## stannite-type Cu2CdSiTe4, Mo_{Cu} center, 1 in 8
DFT-PBEsol results
remark: doubtful: the moment doesn't fit the electron count, so bands are partly filled on this k-mesh
net spin magnetisation per cell: 0.704 μ_B
highest spin moment of any atom: 0.332 μ_B

## Na3Ba3SbBi2 (space group P31m), Lu_{Ba} center, 1 in 9
DD-RSH-CAM results
remark: doubtful
net spin magnetisation per cell: 1 μ_B

## InAl2P3 (space group P3m1), Zn substituting for Al (site 4 of 4), 1 in 16
PBEsol+D3(BJ) results
remark: doubtful
net spin magnetisation per cell: 0.493 μ_B
highest spin moment of any atom: 0.060 μ_B

## SiC (carborundum) (space group P3m1), Re_{Si} center (site 1 of 5), 1 in 20
AM05 results
remark: doubtful
net spin magnetisation per cell: 0.000 μ_B
highest spin moment of any atom: 0.000 μ_B

## HfTi5N4O6 (space group Cm), Si_{N} center (site 1 of 4), 1 in 12
r2SCAN+D3(BJ)-ATM results
net spin magnetisation per cell: 1 μ_B
highest spin moment of any atom: 0.282 μ_B

## SrZnSbF (space group P4/nmm), neutral Zn_{i} center, 32-atom cell
DFT-HSE06 results
remark: doubtful
net spin magnetisation per cell: 0.000 μ_B

## geikielite (magnesium titanium trioxide) (space group R-3), Si_{Mg} center, 1 in 8
r2SCAN+D3(BJ) results
net spin magnetisation per cell: 2 μ_B
highest spin moment of any atom: 0.262 μ_B

## Mg2SiO4 (dimagnesium silicate) (space group P-3m1), As_{Si} center, 1 in 6
mBEEF results
net spin magnetisation per cell: 1 μ_B
highest spin moment of any atom: 0.278 μ_B